First-principles data

We ran r2SCAN on orthorhombic LaNi2Pt2Ga6 (space group Amm2) (remark: doubtful) and found that its enthalpy of mixing ΔH_mix from the P-6m2 end members LaPt4Ga6 and LaNi4Ga6 is -2.719 meV per atom.